Calculated properties

[r2SCAN+rVV10] MoTe2 (space group C2/m): layer thickness between outermost nuclei = 4.10 Å, layer spacing in the crystal = 7.15 Å, shortest contact between layers = 4.04 Å